DFT results

We ran r²SCAN on interfacial Ga occupying an Ge-or-Si site in the NiSi$_{0.5}$Ge$_{0.5}$(010)/Si$_{0.5}$Ge$_{0.5}$(001) contact (1.62×10¹⁴ atoms/cm²) (remark: an idealized interface; this method failed its lab check) and found that its segregation energy (from the interior of Si0.5Ge0.5) is -0.85 eV, its segregation energy (from the interior of NiSi0.5Ge0.5) is -0.02 eV and its partition energy (inside NiSi0.5Ge0.5 less inside Si0.5Ge0.5) is -0.84 eV.